## Ga4N2AsSb [#115]
DFT-r2SCAN results
remark: doubtful
density of states N(E) averaged over approximately EF ± 0.4 eV: 0.171 states/eV per atom

## Nb2Ru2CN [#74]
DFT-PBEsol results
density of states N(E) averaged over approximately EF ± 0.4 eV: 0.677 states/eV per atom
G_Hill: 170.6 GPa
isotropic Young's modulus in the Voigt–Reuss–Hill (VRH) scheme: 431.1 GPa
maximum zone-centre phonon frequency ω_max of the modelled cell: 711.5 cm^-1
ν_VRH: 0.263
longitudinal wave speed cL in a polycrystal: 7.427 km s⁻¹

## Zr3Co2Au [#123], neutral Zr monovacancy (V_Zr) (13-fold site), 24-atom supercell
DFT-r2SCAN results
density of states N(E) averaged over approximately EF ± 0.4 eV: 0.661 states/eV per atom
degree of spin polarisation around EF: 26.15 %
net spin magnetization integrated over the cell: 7.912 μ_B
maximum site-projected spin moment: 1.360 μ_B

## CsCl-type PdIn, substitutional Mo impurity at the In site (Mo_In), 1/16 substitution
DFT-PBEsol results
density of states N(E) averaged over approximately EF ± 0.4 eV: 0.424 states/eV per atom
degree of spin polarisation around EF: -2.91 %
net spin magnetization integrated over the cell: 2.937 μ_B
maximum site-projected spin moment: 1.963 μ_B